| crystal | symmetry | system | method | ruthenium isomer shift referenced to metallic ruthenium [mm/s] | Ru quadrupole interaction eQV_zz [mm/s] | V_zz at the Ru nucleus [×10²¹ V/m²] | EFG asymmetry parameter η at the Ru site |
|---|---|---|---|---|---|---|---|
| RbRuF5 | C2/c | 99Ru Mössbauer spectrum | DFT-r2SCAN | -0.38 | -1.50 | -19.3 | 0.56 |